First-principles data

## monoclinic CsGeH3 [#11]
r2SCAN+rVV10 results
pressure derivative of the average refractive index (dn/dP): 65.47 10⁻³ per GPa
maximum stress-optic coefficient: 20.7 per TPa
maximum acousto-optical figure of merit n⁶p²/(ρv³) for longitudinal sound waves: 116.94 10⁻¹⁵ s³/kg
maximum n⁷p²/(ρv) for Brillouin scattering: 922.6 10⁻⁹ m² s/kg

## BaSnIr2O6 [C2/m]
r2SCAN results
K0: 95 GPa

## hexagonal tungstia [#168], (10-10)-oriented surface
r2SCAN+U results
surface energy γ: 0.45 J/m²

## orthorhombic Cd2ZnS3 [#44]
r2SCAN results
E_f: -0.86 eV/atom

## triclinic LiMoOBr2F3 [#2]
rev-vdW-DF2 results
volume: 19.0 Å³/atom

## orthorhombic Ca2Cu3O5 [#65]
r2SCAN+U results
maximum local magnetic moment: 0.59 Bohr magnetons
volume magnetization μ0M: 0.00 T

## rhombohedral Ba3Y2Ge2Se4 [#166]
r2SCAN+rVV10 results
net magnetization: 0.00 μB per atom

## cubic Li3Pd4Be16Si [#215]
r2SCAN results
volume: 9.5 Å³/atom

## Mn2BiTe [P4/nmm]
r2SCAN results
D_calc: 6.38 g/cm³
decomposition energy ΔEd (compound minus competing phases): 160 meV per atom
E_coh: 2.92 eV/atom
total DOS at the Fermi energy: 0.41 per eV per atom

## trigonal RbNa2CoV2O8 [#164]
HSE06 results
theoretical E_gap: 3.93 eV

## tetragonal YThN2 [#141]
r2SCAN+rVV10 results
volume: 16.0 Å³/atom

## tetragonal TiNbO4 [#119]
r2SCAN results
volume: 12.4 Å³/atom

## monoclinic Y3InTe6 [#12]
r2SCAN results
volume: 34.9 Å³/atom

## monoclinic La2Nb12W3O37 [#12], (20-1)-oriented surface
PBEsol results
work function: 3.14 eV

## trigonal V2Si2O7 [#162]
r2SCAN+U results
net magnetization: 0.00 μB per atom

## orthorhombic Mg2FeGaAl2O8 [#44]
r2SCAN+U results
maximum local magnetic moment: 3.81 Bohr magnetons
volume magnetization μ0M: 0.00 T
energetic preference for ferromagnetism over the lowest-lying alternative ordering: -15 meV per magnetic atom

## trigonal Au3Hg [#164]
r2SCAN, from the Fermi surface results
average plasma frequency ωp: 7.74 eV

## ZnBeS2 [Pna21], (120) surface
r2SCAN results
surface energy γ: 0.56 J/m²

## monoclinic Zn2I5Cl [#11], (011)-oriented surface
r2SCAN results
surface energy γ: 0.08 J/m²

## Sr3WO6 [P43], temperature: 300
r2SCAN+U results
four-phonon scattering fraction for heat-carrying modes at 300 K from the Boltzmann transport equation with r2SCAN+U: 7.9 %
mean free path at which the normalized cumulative κph reaches 0.5 at 300 K in r²SCAN+U BTE calculations: 28.9 nm

## tetragonal Al2BiAs [#122]
Boltzmann equation in r2SCAN+rVV10 results
relative coherence contribution to the lattice thermal conductivity at 300 K (BTE, r2SCAN): 0.51 %
lattice thermal conductivity anisotropy ratio κ_max/κ_min at 300 K (BTE, r2SCAN): 1.18
lattice contribution to the thermal conductivity along the least conducting axis at 300 K, calculated by solving the BTE with the r²SCAN functional: 17.16 W m⁻¹ K⁻¹
r2SCAN BTE mode-averaged phonon linewidth normalized by frequency at 300 K: 0.36 %
r2SCAN BTE lattice thermal conductivity at 300 K, averaged over x, y and z: 19.25 W m⁻¹ K⁻¹

## triclinic Tl2PdAs4Se6S2 [#2]
HSE06 results
theoretical E_gap: 1.49 eV

## tetragonal Sc2Hf4C7 [#139]
r2SCAN results
volume: 12.1 Å³/atom

## Re2B [P63/mmc], spin-orbit: if heavy
the Boltzmann equation for a metal (r2SCAN, scaled by Ziman's formula, with PBEsol's spin-orbit correction) results
r2SCAN Ziman electron-phonon resistivity at 77 K, SOC-corrected where applicable: 2.44 uOhm cm

## Ca6LaPt3 [P63mc]
r2SCAN, for the best-conducting or the mean polarisation results
remark: above a zero of ε1 at 0.32 eV that is too damped to count
first plasmon energy Ep (best-conducting or mean polarisation): 10.36 eV

## cubic MnCoNi6 [#225]
r2SCAN results
net magnetization: 1.23 μB per atom

## monoclinic Cs2BeGeTe4 [#15]
r2SCAN+rVV10 results
D_calc: 4.80 g/cm³
decomposition energy ΔEd (compound minus competing phases): 7 meV per atom
E_coh: 3.15 eV/atom

## Zr3Al [Pm-3n], spin-orbit: if heavy
isotropic Eliashberg theory in r2SCAN results
superconducting critical temperature Tc (isotropic Migdal–Eliashberg, r2SCAN, with any spin–orbit coupling correction): 4.8 K

## orthorhombic Cu3TeS2 [#44], spin-orbit: if heavy
Eliashberg theory (on r2SCAN's linear response, with PBEsol's spin-orbit correction) results
Tc (isotropic Migdal–Eliashberg): 2.3 K
Tc (anisotropic Eliashberg, r2SCAN, any SOC correction included): 2.4 K
electron-phonon interaction constant λ: 0.67
logarithmic average phonon frequency ω_log in r2SCAN, including any spin-orbit correction: 10.0 meV
Sommerfeld coefficient γ (r2SCAN, SOC-corrected where applicable): 18.90 mJ/(mol K²)
clean-limit λL (r2SCAN, SOC-corrected where applicable): 57 nm

## rhombohedral InMoS2 [#160]
r2SCAN results
E_f: -0.68 eV/atom

## Zr2PTe2 [R-3m], (0001) surface
r2SCAN+D4 results
surface energy γ: 0.14 J/m²

## trigonal NaCa2C6S2 [#156]
r2SCAN results
r2SCAN electron-phonon resistivity at 300 K in the lowest-resistivity direction, including any SOC correction: 6.79 uOhm cm